Computed values

DFT-LDA gives LiBa3Ru2O9 (space group P-3m1, No. 164) a density of states within about 0.4 eV of the Fermi level of 0.623 states/eV per atom. HISS gives the MoCoNi2Si5 (100) surface (space group I-4m2, No. 119) (film thickness 7.5 Å) (remark: doubtful: it includes the strain energy of another functional's geometry) a surface energy of 1.96 J/m². DFT (r2SCAN) gives the Fe3Pt2 (101) surface (space group I4/mmm, No. 139) (film thickness 7.9 Å) a surface energy of 2.22 J/m². HSEsol gives the RbNdS2 (11-20) surface (space group R-3m, No. 166) (film thickness 4.1 Å) a calculated band gap of 3.57 eV. hybrid DFT (HSE06) predicts that the WPd4 (001) surface (space group I4/m, No. 87) (film thickness 5.7 Å) (remark: doubtful: it includes the strain energy of another functional's geometry) has a surface energy of 2.07 J/m². SevenNet-l3i5+D3(BJ) (machine-learned potential) gives a neutral vacancy on the N sublattice (next to 2 Al and 2 Ga) in Ga3Al5N4P4 (space group Pm, No. 6) (supercell size: 32 atoms, reference: pure elements) (remark: doubtful: it relaxed to a cell whose proportions differ from the given one's by over 8%) a formation energy of 2.55 eV. r2SCAN-L gives palladium triphosphide (space group Im-3, No. 204) a density of states within about 0.4 eV of the Fermi level of 0.404 states/eV per atom. DFT (PBEsol) gives a neutral Mo antisite on the Se site (next to 4 Mo) in YMo6Se8 (space group R-3, No. 148) (supercell size: 30 atoms, reference: pure elements) a formation energy of 4.51 eV. DFT (PBEsol) predicts that the In2CrTeO8 (010) surface (space group Cmmm, No. 65) (film thickness 3.4 Å) has a density of states within about 0.2 eV of the Fermi level of 0.347 states/eV per atom, a spin polarisation near the Fermi level of 99.14 % and a largest spin moment on one atom of 1.783 μB. DFT (r2SCAN) predicts that substitutional S on the Te site (next to 1 Ge and 2 Sb) in a sheet of GeSbTe3 (S doping level: 16.7%) has a lattice constant a of 4.011 Å, a lattice constant b of 7.134 Å, a height between the outermost atoms of 7.394 Å, a mean distance from the doped site to its 3 nearest neighbours of 2.619 Å and a change in area per atom of -2.031 %. optB88-vdW predicts that the (0001) surface of FeCo4 (space group R-3m) (8.0 Å film) has a net magnetic moment of 1.93 μB per atom. r2SCAN+rVV10 gives substitutional Ag on the Ir site (site 2 of 2) in V3MnIr4 (space group Cmmm, No. 65) (1 out of 16) (remark: doubtful) a density of states within about 0.4 eV of the Fermi level of 0.798 states/eV per atom, a spin polarisation near the Fermi level of -12.18 %, a net spin moment of the cell of 8.009 μB and a largest spin moment on one atom of 3.451 μB. optB88-vdW predicts that the CaLaRh4In2 (11-20) surface (space group P-6m2, No. 187) (film thickness 4.5 Å) (remark: doubtful: it includes the strain energy of another functional's geometry) has a surface energy of 1.19 J/m². DFT (r2SCAN) predicts that a neutral vacancy on the Hf sublattice in Hf6C (space group P-31m, No. 162) (supercell size: 28 atoms, chemical potential limit: C-rich) has a formation energy of 3.48 eV. DFT (r2SCAN) predicts that Hf4ZrC5 (space group I4/mmm) has a formation energy of -1.12 eV per atom. DFT (PBEsol) gives Ba2AgIn2 (space group C2/m, No. 12) (remark: without LO-TO splitting) a highest zone-center phonon frequency of 148 cm⁻¹. optPBE-vdW gives BaAg3In4 (space group P4/mmm, No. 123) a density of states within about 0.4 eV of the Fermi level of 0.438 states/eV per atom. MS-B86bl gives CaNiAgGe (space group P4/nmm, No. 129) a density of states within about 0.2 eV of the Fermi level of 0.619 states/eV per atom. HSEsol gives substitutional Cd on the In site (next to 1 Al, 5 In and 8 Pd) in Pd4In3Al (space group P4/mmm, No. 123) (1 out of 12) a density of states within about 0.4 eV of the Fermi level of 0.237 states/eV per atom. TM predicts that substitutional Ga on the Hg site in Na2HgSnSe4 (space group I-4, No. 82) (1 out of 4) (remark: doubtful: it includes the strain energy of another functional's geometry) has a substitution energy of -0.49 eV. DFT (r2SCAN) gives the trigonal dilithium hexafluorozirconate (11-20) surface (film thickness 10.0 Å) a surface energy of 0.75 J/m². hybrid DFT (HSE06) gives Pt substituting for Ni in RhNi2Zn3 (space group P4/mmm) (1 in 8) a density of states within about 0.4 eV of the Fermi level of 0.234 states/eV per atom. DFT (r2SCAN) gives a neutral vacancy on the C sublattice (next to 3 Hf and 3 Ta) in Hf2Ta3VC6 (space group C2/m, No. 12) (36 atoms per supercell) a density of states within about 0.4 eV of the Fermi level of 0.306 states/eV per atom. DFT (r2SCAN) predicts that the (110) surface of Sr2OTe (space group Cmcm) (4.1 Å film) has an electron affinity of 1.78 eV. HISS predicts that a (100) film of CaCo2Si2 (about 10 Å thick) has a calculated band gap of 0.00 eV. DFT (PBEsol) predicts that Cd2Hg2ZnSe4S (space group Cm, No. 8) has a formation energy of -0.43 eV per atom. SevenNet-0 (machine-learned potential) gives the (100) surface of BaAg2BSe4 (space group I-42m) (10.2 Å film) a surface energy of 0.23 J/m². optB88-vdW gives a neutral vacancy on the Cu sublattice (next to 6 Al, 3 Cu and 1 Ru) in RuCu4Al5 (space group Cm, No. 8) (supercell size: 30 atoms, reference: pure elements) (remark: doubtful: it includes the strain energy of another functional's geometry) a formation energy of 1.06 eV. r2SCAN+rVV10 predicts that the Fe8Co2Si (001) surface (space group C2/m, No. 12) (film thickness 11.9 Å) has a surface energy of 3.27 J/m². WC gives the Sc3Cu4Si2 (10-10) surface (space group P-62m, No. 189) (film thickness 5.5 Å) a density of states within about 0.2 eV of the Fermi level of 0.843 states/eV per atom. r2SCAN+SOC gives substitutional Li on the Ag site in AgZn7Ga4 (space group P-3m1, No. 164) (1 out of 4) a substitution energy of -0.42 eV. DFT (r2SCAN) predicts that the Co2PtSi2 (100) surface (space group P4/mbm, No. 127) (film thickness 13.2 Å) (remark: doubtful: a missing or small moment may come from starting with too little spin, or none) has a surface energy of 2.11 J/m².